Q: What does PBEsol ΔSCF on r2SCAN+rVV10 geometries give for a C atom (in a molecule with no bond to the surface; bonded to H, O and C) of intact adsorbed benzaldehyde on amorphous SiO2 with 4.1 Si-CH3 per nm² (coverage 0.69 per nm²) (remark: its lab check passed, but had no case like this; one small patch, and a learned potential made the glass; at best metastable, as a reacted form is lower)?
A: The core-level C 1s binding energy (from the vacuum level of the adsorbate-free surface, calibrated to one measured line) is 291.70 eV.

Q: What does RPBE//rev-vdW-DF2 give for the reaction CCC* → C2* + C* on Mo(111)?
A: The activation barrier from the adsorbed reactant is 0.64 eV.